Calculations on Ba₂Ge₃MgZn₄ in P-4m2 with r2SCAN yield an imaginary part of the interband dielectric function at 0.5 eV of 29, an imaginary part of the interband dielectric function at 0.75 eV of 19, an imaginary part of the interband dielectric function at 1 eV of 16, an imaginary part of the interband dielectric function at 1.25 eV of 17, an imaginary part of the interband dielectric function at 1.5 eV of 21 and an imaginary part of the interband dielectric function at 2 eV of 20.

With r2SCAN, we obtain for AgGe₄Pd₃Sr₂ in P-4m2 an imaginary part of the interband dielectric function at 3 eV of 3.8 and an imaginary part of the interband dielectric function at 5 eV of 6.8.

With r2SCAN, we obtain for Pd₉SnY₂ in P4/mmm an imaginary part of the interband dielectric function at 3 eV of 17 and an imaginary part of the interband dielectric function at 5 eV of 9.0.

With r2SCAN, we obtain for AlIn₂ in C2/c an imaginary part of the interband dielectric function at 3 eV of 5.2 and an imaginary part of the interband dielectric function at 5 eV of 0.99.

With r2SCAN, we obtain for CaPdSn₄ in P2₁/m an imaginary part of the interband dielectric function at 3 eV of 11 and an imaginary part of the interband dielectric function at 5 eV of 5.6.

With r2SCAN, we obtain for CrNiRhIr in Pmm2 an imaginary part of the interband dielectric function at 0.5 eV of 102, an imaginary part of the interband dielectric function at 0.75 eV of 63, an imaginary part of the interband dielectric function at 1 eV of 54, an imaginary part of the interband dielectric function at 1.25 eV of 49, an imaginary part of the interband dielectric function at 1.5 eV of 40 and an imaginary part of the interband dielectric function at 2 eV of 38.

Calculations on Ti₅Zn₄Zr in P4/mmm with r2SCAN yield an imaginary part of the interband dielectric function at 0.5 eV of 58, an imaginary part of the interband dielectric function at 0.75 eV of 46, an imaginary part of the interband dielectric function at 1 eV of 35, an imaginary part of the interband dielectric function at 1.25 eV of 32, an imaginary part of the interband dielectric function at 1.5 eV of 28 and an imaginary part of the interband dielectric function at 2 eV of 22.

With r2SCAN, we obtain for Gd3AlC in Pm-3m an imaginary part of the interband dielectric function at 3 eV of 12 and an imaginary part of the interband dielectric function at 5 eV of 6.9.

Calculations on MgRh2As in P4/mmm with r2SCAN yield an imaginary part of the interband dielectric function at 0.5 eV of 26, an imaginary part of the interband dielectric function at 0.75 eV of 30, an imaginary part of the interband dielectric function at 1 eV of 24, an imaginary part of the interband dielectric function at 1.25 eV of 20, an imaginary part of the interband dielectric function at 1.5 eV of 18 and an imaginary part of the interband dielectric function at 2 eV of 21.

Calculations on CPTiV in P6₃mc with r2SCAN yield an imaginary part of the interband dielectric function at 0.5 eV of 64, an imaginary part of the interband dielectric function at 0.75 eV of 52, an imaginary part of the interband dielectric function at 1 eV of 43, an imaginary part of the interband dielectric function at 1.25 eV of 33, an imaginary part of the interband dielectric function at 1.5 eV of 26 and an imaginary part of the interband dielectric function at 2 eV of 21.

Calculations on BaNiIn6 in P4/mmm with r2SCAN yield an imaginary part of the interband dielectric function at 0.5 eV of 60, an imaginary part of the interband dielectric function at 0.75 eV of 42, an imaginary part of the interband dielectric function at 1 eV of 26, an imaginary part of the interband dielectric function at 1.25 eV of 21, an imaginary part of the interband dielectric function at 1.5 eV of 23 and an imaginary part of the interband dielectric function at 2 eV of 28.

With r2SCAN, we obtain for Mg4NiSn in Immm an imaginary part of the interband dielectric function at 3 eV of 15 and an imaginary part of the interband dielectric function at 5 eV of 2.8.

With r2SCAN, we obtain for Ca2IrSi2 in P4/mbm an imaginary part of the interband dielectric function at 3 eV of 14 and an imaginary part of the interband dielectric function at 5 eV of 8.6.

Calculations on AgGaSn in Imm2 with r2SCAN yield an imaginary part of the interband dielectric function at 0.5 eV of 95, an imaginary part of the interband dielectric function at 0.75 eV of 54, an imaginary part of the interband dielectric function at 1 eV of 43, an imaginary part of the interband dielectric function at 1.25 eV of 53, an imaginary part of the interband dielectric function at 1.5 eV of 38 and an imaginary part of the interband dielectric function at 2 eV of 26.

With r2SCAN, we obtain for ZrNiIn2 in Cmcm an imaginary part of the interband dielectric function at 0.5 eV of 42, an imaginary part of the interband dielectric function at 0.75 eV of 44, an imaginary part of the interband dielectric function at 1 eV of 39, an imaginary part of the interband dielectric function at 1.25 eV of 34, an imaginary part of the interband dielectric function at 1.5 eV of 26 and an imaginary part of the interband dielectric function at 2 eV of 20.

Calculations on HfRhGa in P-62m with r2SCAN yield an imaginary part of the interband dielectric function at 0.5 eV of 60, an imaginary part of the interband dielectric function at 0.75 eV of 34, an imaginary part of the interband dielectric function at 1 eV of 23, an imaginary part of the interband dielectric function at 1.25 eV of 17, an imaginary part of the interband dielectric function at 1.5 eV of 11 and an imaginary part of the interband dielectric function at 2 eV of 17.

With r2SCAN, we obtain for NbPd6Pt2 in C2/m an imaginary part of the interband dielectric function at 0.5 eV of 95, an imaginary part of the interband dielectric function at 0.75 eV of 71, an imaginary part of the interband dielectric function at 1 eV of 56, an imaginary part of the interband dielectric function at 1.25 eV of 55, an imaginary part of the interband dielectric function at 1.5 eV of 40 and an imaginary part of the interband dielectric function at 2 eV of 31.

With r2SCAN, we obtain for HfRuTi₂ in P4/mmm an imaginary part of the interband dielectric function at 0.5 eV of 59, an imaginary part of the interband dielectric function at 0.75 eV of 39, an imaginary part of the interband dielectric function at 1 eV of 28, an imaginary part of the interband dielectric function at 1.25 eV of 28, an imaginary part of the interband dielectric function at 1.5 eV of 28 and an imaginary part of the interband dielectric function at 2 eV of 25.

With r2SCAN, we obtain for AuGa₄RhY₂ in Amm2 an imaginary part of the interband dielectric function at 3 eV of 15 and an imaginary part of the interband dielectric function at 5 eV of 9.6.

With r2SCAN, we obtain for Ti₂O (dititanium monoxide) in Cmcm an imaginary part of the interband dielectric function at 0.5 eV of 43, an imaginary part of the interband dielectric function at 0.75 eV of 30, an imaginary part of the interband dielectric function at 1 eV of 29, an imaginary part of the interband dielectric function at 1.25 eV of 41, an imaginary part of the interband dielectric function at 1.5 eV of 28 and an imaginary part of the interband dielectric function at 2 eV of 20.

With r2SCAN, we obtain for As₂Ni₂SrY in P-3m1 an imaginary part of the interband dielectric function at 3 eV of 5.2 and an imaginary part of the interband dielectric function at 5 eV of 6.7.

Calculations on MoNbV in Imma with r2SCAN yield an imaginary part of the interband dielectric function at 3 eV of 22 and an imaginary part of the interband dielectric function at 5 eV of 16.

With r2SCAN, we obtain for Ag4Zn5 in I4/mmm an imaginary part of the interband dielectric function at 3 eV of 9.2 and an imaginary part of the interband dielectric function at 5 eV of 3.1.

With r2SCAN, we obtain for IrN₂RhSr₂ in Pmmm an imaginary part of the interband dielectric function at 0.5 eV of 22, an imaginary part of the interband dielectric function at 0.75 eV of 16, an imaginary part of the interband dielectric function at 1 eV of 9.0, an imaginary part of the interband dielectric function at 1.25 eV of 6.9, an imaginary part of the interband dielectric function at 1.5 eV of 6.9 and an imaginary part of the interband dielectric function at 2 eV of 4.0.

Calculations on Al₃IrNiPtZr₃ in P-6 with r2SCAN yield an imaginary part of the interband dielectric function at 0.5 eV of 22, an imaginary part of the interband dielectric function at 0.75 eV of 16, an imaginary part of the interband dielectric function at 1 eV of 39, an imaginary part of the interband dielectric function at 1.25 eV of 37, an imaginary part of the interband dielectric function at 1.5 eV of 34 and an imaginary part of the interband dielectric function at 2 eV of 25.

Calculations on Am₃Bi in P6₃/mmc with r2SCAN+rVV10 yield an imaginary part of the interband dielectric function at 0.5 eV of 34, an imaginary part of the interband dielectric function at 0.75 eV of 29, an imaginary part of the interband dielectric function at 1 eV of 28, an imaginary part of the interband dielectric function at 1.25 eV of 21, an imaginary part of the interband dielectric function at 1.5 eV of 23 and an imaginary part of the interband dielectric function at 2 eV of 17.

Calculations on Ba2Ir2In in Immm with r2SCAN yield an imaginary part of the interband dielectric function at 3 eV of 13 and an imaginary part of the interband dielectric function at 5 eV of 5.0.

With r2SCAN, we obtain for Ag₃GaY in Pmmn an imaginary part of the interband dielectric function at 3 eV of 11 and an imaginary part of the interband dielectric function at 5 eV of 5.5.

With r2SCAN, we obtain for AgInScZn in F-43m an imaginary part of the interband dielectric function at 0.5 eV of 6.8, an imaginary part of the interband dielectric function at 0.75 eV of 8.3, an imaginary part of the interband dielectric function at 1 eV of 11, an imaginary part of the interband dielectric function at 1.25 eV of 13, an imaginary part of the interband dielectric function at 1.5 eV of 27 and an imaginary part of the interband dielectric function at 2 eV of 22.

Calculations on V5MoFe4 in P4/mmm with r2SCAN yield an imaginary part of the interband dielectric function at 3 eV of 23 and an imaginary part of the interband dielectric function at 5 eV of 10.

With r2SCAN, we obtain for CoMo₄V₅ in P4/mmm an imaginary part of the interband dielectric function at 0.5 eV of 123, an imaginary part of the interband dielectric function at 0.75 eV of 57, an imaginary part of the interband dielectric function at 1 eV of 54, an imaginary part of the interband dielectric function at 1.25 eV of 41, an imaginary part of the interband dielectric function at 1.5 eV of 31 and an imaginary part of the interband dielectric function at 2 eV of 28.

Calculations on AuGaV₂ in P4/mmm with r2SCAN yield an imaginary part of the interband dielectric function at 0.5 eV of 37, an imaginary part of the interband dielectric function at 0.75 eV of 24, an imaginary part of the interband dielectric function at 1 eV of 17, an imaginary part of the interband dielectric function at 1.25 eV of 20, an imaginary part of the interband dielectric function at 1.5 eV of 19 and an imaginary part of the interband dielectric function at 2 eV of 18.